Crystal  Space group  Case  Method  Remark  Result
Cu2CdSiS4  No. 121  (100) face, 10.8 Å film  r²SCAN  -  ionisation energy 6.00 eV
Sn4S6SeTe  No. 8  point defect Ga_Sn (next to 5 S and 1 Te), 1 in 8  GGA-PBEsol  -  ΔE_sub 0.38 eV
NiAl5  -  film with its surfaces parallel to the (110) planes, about 8 Å thick  r²SCAN  -  vacuum work function 4.52 eV
Ti3Sb  No. 139  point defect Si_Sb, 1 in 9  r²SCAN  -  density of electronic states g(E) within roughly 0.4 eV on either side of the Fermi level 0.985 states/eV per atom; spin polarization near the Fermi level 9.16 %; largest local spin magnetic moment μ_spin 0.936 Bohr magnetons
Pd8InAl2  No. 12  (100) face, 19.3 Å film  HSE  -  density of electronic states g(E) within roughly 0.2 eV on either side of the Fermi level 0.304 states/eV per atom
Ti2O3 (dititanium trioxide)  -  film with its surfaces parallel to the (11-20) planes, about 8 Å thick, with S for the outermost O  v2-sregTM  -  calculated Eg 0.00 eV
PtNb2Se6  No. 12  ultrathin sheet, 2 layers  r2SCAN+D3(BJ)  -  density of electronic states g(E) within roughly 0.2 eV on either side of the Fermi level 0.178 states/eV per atom
Ru2ZnAl3  P4/mmm  (101) surface, 5.8 Å film  r²SCAN  -  density of electronic states g(E) within roughly 0.2 eV on either side of the Fermi level 0.495 states/eV per atom
Y3Ni  No. 62  (100) face, 10.2 Å film  GGA-PBEsol  -  nearest-neighbor distance averaged over all atoms 2.673 Å; extent of the slab's atomic coordinates along the surface normal 8.871 Å; shortest interatomic distance 2.532 Å
ZrP  R3m  As substituting for P (site 2 of 2), 1 in 14  r²SCAN  -  ΔE_sub 0.69 eV
face-centered cubic iridium  -  point defect Na_Ir, 1 in 27  HSE  -  density of electronic states g(E) within roughly 0.4 eV on either side of the Fermi level 0.693 states/eV per atom
LiCu2TaSe2S2  No. 3  -  WC  doubtful  electron effective mass 1.00 m₀
CaIn2TiO6  No. 146  point defect Vac_Ca (q = 0), 40-atom cell, from the pure elements  r²SCAN  -  defect formation enthalpy ΔHf 9.56 eV
Zr3PdAu2Zn3  No. 189  point defect Vac_Zr (q = 0), 27-atom cell  GGA-PBEsol  -  density of electronic states g(E) within roughly 0.4 eV on either side of the Fermi level 0.740 states/eV per atom
Pt2NiAgCu8  P2/m  neutral C interstitial, 24-atom cell, from the pure elements  PET-OMat-S (machine-learned potential)  -  defect formation enthalpy ΔHf 1.48 eV
CuGa5Te8  C2  -  PBE0  -  calculated widest gap in the density of states around EF 1.524 eV; calculated highest occupied to lowest unoccupied eigenvalue gap 1.524 eV